Compound	Case	Functional	Remark	Absolute difference in defect energy between the two domains [eV]
Y substituting for Hf paired with an O vacancy at the 180° domain wall on (100) in polar orthorhombic (Pca2₁) HfO₂	tetragonal distortion in phase across the boundary, polar layers not offset, net charge +1, pair at nonpolar parent coordinates (0.5, 0, 0.5) and (0.25, -0.25, 0.25), O site of coordination number 3, 51 Å² of boundary per pair	LDA on r2SCAN+rVV10 geometries	not checked against measurements; uncorrected for its images' field, which can attract the wall	0.242
Si-for-Hf substitution at the (100)-plane 180° ferroelectric domain wall in o-phase (Pca2_1) Hf₀.₅Zr₀.₅O₂	tetragonal pattern preserved, polar layers aligned, layered cation ordering alternating along c, charge state 0, defect at (0, 0, 0) in the nonpolar parent cell, one defect per 51 Å² of wall area	LDA on r2SCAN+rVV10 geometries	not checked against measurements; the defect partly reverses its neighbours	0.018